We ran GAM on a (100)-oriented tetragonal Pd₅Fe₄ surface (I4/mmm, #139) (8.0 Å thick film) and found that its net magnetic moment is 1.6 μB per atom.